First-principles data

| Crystal | Case | Method | Remark | Lower bound on the orders of magnitude by which uptake is faster on W(110) than on Si₃N₄ at 250 °C | Lower bound on the orders of magnitude by which uptake is faster on W(110) than on Si₃N₄ at 350 °C | Upper limit of log10(R_W(110)/R_Si₃N₄) for uptake at 250 °C | Upper limit of log10(R_W(110)/R_Si₃N₄) for uptake at 350 °C |
|---|---|---|---|---|---|---|---|
| bare W(110) vs. amorphous Si₃N₄ (4.3 nm⁻² NH₂, 4.3 nm⁻² NH) | initial uptake of bis(cyclopentadienyl)dimethylhafnium after the inhibitor bis(dimethylamino)dimethylsilane (100 Pa; a layer with a one-molecule gap in each cell wherever it stays), p_precursor = 10 Pa | transition-state theory on rev-vdW-DF2//r²SCAN+rVV10 (no better than guessing on published processes) | this method missed its lab check on sticking probabilities; first steps on ideal surfaces, not a film's selectivity; one patch of a glass that a learned potential made; the limits are for a further step that takes 1 s or no time; the slab has a lower form; this approach missed its lab check on selectivity; uptake on W(110) is rough | 0.5 | -1.8 | 9.0 | 8.7 |